Simulation summary

Crystal, Space group, Functional, Bulk modulus [GPa]
ScNiCuZn, F-43m, PBEsol, 127
V5RhSi2, P-4m2, PBEsol, 224
CsScS2, R-3m, PBEsol, 51
HfSeH2, R3m, LDA, 126